First-principles data

formula; space group; system; method; result; measured
α-cristobalite SiO2; -; (001) slab, 12.0 Å thin film; MACE-MPA-0+D3(BJ) (machine-learned potential); E_surf 2.1 J m⁻²; SiO2 (phase not stated): mean surface energy = 0.287 J/m²
Ti2NbVSi8; C222; -; PET-OMAD-S (machine-learned potential); atomic volume 14 Å^3/atom; -
GaAl5P6; Cm; -; r²SCAN; "cell parameter a 16.85 Å; b-axis lattice constant 3.868 Å; lattice constant c 7.735 Å"; -
InGa2AlSb4; R3m; (11-20) slab, 6.6 Å thin film; PET-OMat-S (machine-learned potential); E_surf 0.4 J m⁻²; -
Al4SbAs3; P-43m; neutral antimony-site vacancy (V_Sb), supercell size: 32 atoms; GGA-PBE; "average outward displacement of the defect's nearest neighbors -0.336 Å; maximum atomic displacement in the host lattice 0.336 Å"; -
rock-salt RbBr; Fm-3m; (110) surface, 9.7 Å film; GGA-PBEsol; "average nearest-neighbor distance 3.327 Å; film thickness (nucleus to nucleus) 7.171 Å; separation of the closest pair of atoms 3.317 Å"; -
CdHg5S5Se; P3m1; bismuth substituting for sulfur (Bi_S) (site 2 of 5), 20% Bi substitution; GGA-PBEsol; calculated E_gap (HOMO-LUMO) 0.000 eV; -
LaYO3; P3m1; (11-20) slab, 7.6 Å thin film; HSE06@PBE; CBM depth below vacuum 1.1 eV; -
MnPtSeS3; -; sheet; MACE-MPA-0 (machine-learned potential); formation energy -0.4 eV/atom; -
RhAl3; Pm-3m; (111) slab, 13.3 Å thin film; LDA; electronic DOS in a window of about ±0.2 eV centered on the Fermi energy 0.290 states/eV per atom; -
In2GaAl3P5N; P31m; -; SevenNet-0 (machine-learned potential); "polycrystalline shear modulus in the Voigt-Reuss-Hill approximation 30.31 GPa; VRH-averaged elastic modulus E 80.73 GPa; elastic stiffness c11 121.9 GPa; elastic stiffness c12 64.19 GPa; elastic stiffness c13 54.07 GPa; elastic stiffness c33 131.9 GPa"; -
Al3InP2As2; Fmm2; -; SevenNet-l3i5 (machine-learned potential); formation energy -0.5 eV/atom; -